Computed values

Calculations on low clinoenstatite MgSiO3 with r²SCAN yield a shortest distance from O to its first shell of neighbours of 1.589 Å and a longest distance from O to its first shell of neighbours of 1.681 Å.

Calculations on TaVO5 (space group Pmn21, No. 31) (+1.6% biaxial strain in the (010) plane) with PBE (remark: doubtful) yield a shortest distance from O to its first shell of neighbours of 1.607 Å and a longest distance from O to its first shell of neighbours of 2.171 Å.

With PBEsol, we obtain for ordered Mg0.6Zn0.4O (space group C2/m, No. 12) a shortest distance from O to its first shell of neighbours of 2.089 Å and a longest distance from O to its first shell of neighbours of 2.137 Å.

With PBEsol, we obtain for In2Au2O3S3 (space group C2, No. 5) a shortest distance from O to its first shell of neighbours of 2.067 Å and a longest distance from O to its first shell of neighbours of 2.243 Å.

Calculations on LaLuO2S (space group P3m1, No. 156) (+1.5% biaxial strain in the (0001) plane, other dimensions held) with PBE (remark: doubtful) yield a shortest distance from O to its first shell of neighbours of 1.965 Å.

With PBEsol, we obtain for TiGeO4 (space group P21/c, No. 14) a shortest distance from O to its first shell of neighbours of 1.882 Å and a longest distance from O to its first shell of neighbours of 1.964 Å.